Computed values

silicon-I, Ti interstitial (Ti_{i}), defect density 1e20 cm-3, +1 charge state, 3 unpaired spins, 300 K, BTE-RTA, electron-phonon scattering not included; HSE06 (partly with r2SCAN force constants) + T-matrix and Boltzmann transport (remark: the same calculation in r2SCAN missed its lab check on dopants that give free carriers; leaves out scattering by the defect's spin or reorientation); phonon frequency (below which 50% of the heat is carried): 1.7 THz; phonon mean free path (below which 50% of the heat is carried): 1400 nm
cubic BAs in F-43m, P on As's site, neutral, 1e20 defects/cm³, 300 K, relaxation-time approximation; HSE06 (partly with r2SCAN force constants) + T-matrix and Boltzmann transport (remark: the same calculation in r2SCAN missed its lab check); phonon frequency (below which 50% of the heat is carried): 3.9 THz; phonon mean free path (below which 50% of the heat is carried): 400 nm
indium gallium zinc oxide in No. 160, vacant O lattice site, ordered configuration, O site (3 Ga, 1 Zn neighbors), charge state q = 0, n_def = 1 × 10²⁰ cm⁻³, T = 300 K, BTE-RTA; PBEsol (partly with r2SCAN force constants) + T-matrix and Boltzmann transport (remark: the same calculation in r2SCAN missed its lab check; the real, disordered material conducts heat much less well; a lower structure may have been missed; this charge state may not be the stable one); phonon frequency (below which 50% of the heat is carried): 1.4 THz; phonon mean free path (below which 50% of the heat is carried): 240 nm
boron nitride in #216, zinc dopant on a boron site, charge +1, 2 unpaired electrons, no free-carrier scattering, 1e20 defects/cm³, 300 K, relaxation-time approximation; PBEsol (partly with r2SCAN force constants) + T-matrix and Boltzmann transport (remark: the same calculation in r2SCAN missed its lab check on dopants that give free carriers; the defect's scattering is probably a little low; leaves out scattering by the defect's spin or reorientation; rough, as its spin state depends on the k-points); phonon frequency (below which 50% of the heat is carried): 11 THz; phonon mean free path (below which 50% of the heat is carried): 83 nm